DFT results

| Crystal | Space group | Theory | Mixing energy relative to SiGe and SiSn in the C2/c structure [meV atom⁻¹] |
|---|---|---|---|
| GeSi₂Sn | Cc | r2SCAN+rVV10 | 8.764 |